- Mo at the Al site near the interface of a-Al2O3 on ML MoS2, distance to interface 1 = 2.3 Å, in a-Al2O3, O coordination number 4: HSE06+D3(BJ) (remark: one site in one model; shallow levels aren't counted; includes a wider rearrangement of the stack) energetically favoured charge state with the Fermi level at the valence-band maximum of single-layer MoS2 3 e, energetically favored charge state for a Fermi energy at the bottom of the conduction band of single-layer MoS2 1 e
- an S vacancy with added 2 F near the interface of amorphous HfO2 on monolayer MoS2, 1.5 Å into the monolayer MoS2 from interface 1: TASK (remark: one site in one model; shallow levels aren't counted) energetically favoured charge state with the Fermi level at the valence-band maximum of single-layer MoS2 0.00 e, energetically favored charge state for a Fermi energy at the bottom of the conduction band of single-layer MoS2 -1 e
- missing sulfur atom with 2 added hydrogen atoms near the monolayer-MoS2/amorphous-SiO2 interface, z = 1.5 Å into the MoS2 monolayer, with z = 0 at interface 1: HSE06+D3(BJ) (remark: one site in one model; shallow levels aren't counted) energetically favoured charge state with the Fermi level at the valence-band maximum of single-layer MoS2 2 e, energetically favored charge state for a Fermi energy at the bottom of the conduction band of single-layer MoS2 -1 e